{"formula": "otherwise H-terminated Si(001)-2×1", "case": "band of the bend of SiH bonded to Cl and two Si (the higher in wavenumber of 2 such; one mode per cell) at the reacting site before the step Cl* + H* → HCl(g) (with one atom from each of two neighbouring top atoms that aren't dimerised (SiH-Cl and GeH-H); each site atom also has an outer H), cell area 2.4 nm²", "xc": "r2SCAN+rVV10", "vibrational frequency in the harmonic approximation [cm^-1]": 772, "harmonic wavenumber ν̃ of the deuterated analogue (D instead of H) [cm^-1]": 563}